DFT results

HISS + one-dimensional multiphonon theory with HSE06 coupling predicts that Be on In's site in bixbyite In2O3 (Ia-3) (on the In site with 6 O neighbours at a mean 2.19 Å, net spin 1 μB at charge 0 and 0 μB at charge -1) (remark: the same atoms are lower as another defect; the host also self-traps holes; from an extrapolated curve; near or past the s-wave limit, so it only shows fast capture; such values missed their lab check badly, and real capture can be far faster) has a direct NMP hole capture cross section, 300 K, charge state -1 of 5.3e-14 cm². PBE0-D3(BJ)//ωB97X-D3(BJ) predicts that the gas-phase ion-pair formation e⁻ + AlCl(NHtBu) → Al(NHtBu)⁺ + Cl⁻ + e⁻ (remark: not checked against measurements) has a thermodynamic energy threshold E_thr at 0 K of 7.58 eV. rev-vdW-DF2 gives the Al-terminated Al₃Ta(110) surface with one Al atom at 1.1 Å depth replaced by Sb (Sb does not stay on-site when relaxed) (remark: this method missed its lab check on pure metals) a substitutional incorporation energy (Sb source: gaseous SbH₃ minus 3/2 H₂, Al sink: crystalline Al) of -0.61 eV and an energy of segregation from the corresponding site 4.0 Å deep to this site (negative if favorable) of -1.04 eV. r2SCAN+rVV10 predicts that tetragonal (P42/nmc) ZrO2 with Si on 6.25% of the cation sites (clamped to the polar phase's (111) plane at +1% biaxial strain, in its own lowest orientation, one quasi-random Zr30Si2O64 cell) (remark: not checked against measurements; the tetragonal cell is distorted, and is tetragonal only on average) has a shortest axis of the pseudocubic unit cell of 5.065 Å, a length of the middle pseudocubic axis of 5.108 Å and a longest edge of the pseudocubic cell of 5.222 Å. rev-vdW-DF2 predicts that HCOOH* on Mo(111) (remark: this method missed its lab check on binding energies) has a Gibbs adsorption energy within the harmonic approximation at 200 °C and 10 Pa of -0.48 eV, a Gibbs adsorption energy within the harmonic approximation at 300 °C and 10 Pa of -0.22 eV and a Gibbs adsorption energy within the harmonic approximation at 400 °C and 10 Pa of 0.04 eV. r²SCAN gives interstitial H near the interface of nitrided SiO2 on 4H-SiC(11-20) (1.5 Å from interface 2 in a-SiO₂, bonded to 1 N for q = +1 and to 1 Si for q = -1) (remark: one site in one model; shallow levels aren't counted; its depth differs with its charge) a trap charge state in equilibrium with EF at Ev of 4H-SiC of 1 e and a stable charge state at the CBM of 4H-SiC of -1 e. optB88-vdW//rev-vdW-DF2 predicts that the reaction Ir(C2H4)* → Ir* + C2H4* on Ir(111) precovered with 3.9 CO per nm² (surface cell area 1.03 nm²) (remark: the same calculation in rev-vdW-DF2 missed its lab check on clean surfaces' barriers; the clean surface was searched harder than the layer; DFT didn't follow the whole path) has a TS energy shift, covered minus clean surface, gas-referenced of 0.43 eV. LAK on r2SCAN geometries gives an O atom (bonded to 1 Ga and 3 Zn; 3.96 Å from the defect) at an O vacancy (charge 0; the missing O was bonded to 1 In, 1 Ga and 1 Zn; nearest metals Ga at 1.7 Å, In at 1.8 Å, Zn at 2.5 Å, Zn at 3.3 Å and Zn at 3.5 Å) in amorphous In-Ga-Zn oxide (In:Ga:Zn = 1:3:6) (remark: such values missed their lab check; a learned potential made the glass) a ¹⁷O quadrupole coupling constant (C_Q) of -1.27 MHz.